BiSc₄Te₃ in I4/mmm by r2SCAN+rVV10 → formation energy -1.19 eV/atom